Calculated properties

| compound | case | functional | remark | O weight at the valence band maximum (VBM) | In weight at the valence band maximum (VBM) | Hf character of the CBM | Sr character of the CBM | O character of the CBM |
|---|---|---|---|---|---|---|---|---|
| perovskite SrHfO3 with 1 In for Hf and 1 F for O in 8 formula units | lowest arrangement found, stress-free, space group P1 | r2SCAN+rVV10 | not checked against measurements | 0.86 | 0.09 | 0.85 | 0.09 | 0.06 |